H2O2 adsorbate on the (101) surface of α-cristobalite SiO2 bearing 2.4 Me3SiO– and 2.4 OH groups per nm², molecular adsorbate, areal density 0.61 nm⁻² / ωB97M-V//r²SCAN+rVV10 (remark: not checked against measurements; one of several forms of this termination; at best metastable, as a reacted form is lower in r2SCAN+rVV10) / electronic adsorption energy ΔE_ads, exothermic negative -0.77 eV